Simulation summary

compound; space group; theory; result
Co₅Pt₂; C2/m, monoclinic; r²SCAN; "average QTAIM charge of Co 0.33 e; average QTAIM charge of Pt -0.83 e"
C₁₄H₂₄CuN₂O₁₀S₄; P1̄, triclinic; r²SCAN+rVV10; "average QTAIM charge of N -1.32 e; average QTAIM charge of H 0.19 e; average QTAIM charge of Cu 1.24 e; average QTAIM charge of C 0.07 e; average QTAIM charge of O -1.35 e; average QTAIM charge of S 2.32 e"
Ba8IrAu3; C222; r²SCAN; "average QTAIM charge of Ba 0.86 e; average QTAIM charge of Ir -2.06 e; average QTAIM charge of Au -1.60 e"
Ba4IrGa3; Pmm2; r²SCAN; "average QTAIM charge of Ba 1.09 e; average QTAIM charge of Ir -1.74 e; average QTAIM charge of Ga -0.87 e"
NaAlUO₅; C2/c, monoclinic; r²SCAN; "average QTAIM charge of Na 0.90 e; average QTAIM charge of Al 2.56 e; average QTAIM charge of U 3.07 e; average QTAIM charge of O -1.31 e"
Y₂Mn₄Ga₃C₃; C2, monoclinic; r²SCAN; "average QTAIM charge of Y 1.69 e; average QTAIM charge of Mn 0.79 e; average QTAIM charge of Ga -0.62 e; average QTAIM charge of C -1.56 e"
SrIrPdAl₅; Imm2, orthorhombic; r²SCAN; "average QTAIM charge of Sr 1.37 e; average QTAIM charge of Ir -4.59 e; average QTAIM charge of Pd -3.50 e; average QTAIM charge of Al 1.34 e"
NaSrLaH₆; P3, trigonal; r²SCAN; "average QTAIM charge of Na 0.85 e; average QTAIM charge of Sr 1.49 e; average QTAIM charge of La 1.85 e; average QTAIM charge of H -0.70 e"
BaMg₂AgSi; I4mm, tetragonal; r²SCAN; "average QTAIM charge of Ba 1.22 e; average QTAIM charge of Mg 1.39 e; average QTAIM charge of Ag -1.72 e; average QTAIM charge of Si -2.29 e"
LaNiAlN; P4/nmm, tetragonal; r²SCAN; "average QTAIM charge of La 1.74 e; average QTAIM charge of Ni -1.50 e; average QTAIM charge of Al 1.80 e; average QTAIM charge of N -2.04 e"
Ta6Mn5Co; Immm; r²SCAN; "average QTAIM charge of Ta 0.77 e; average QTAIM charge of Mn -0.76 e; average QTAIM charge of Co -0.82 e"
C15H16Br2Cl2O4V; P2/c; r²SCAN+rVV10; "average QTAIM charge of V 1.57 e; average QTAIM charge of H 0.11 e; average QTAIM charge of C 0.20 e; average QTAIM charge of O -1.19 e; average QTAIM charge of Br -0.57 e; average QTAIM charge of Cl -0.25 e"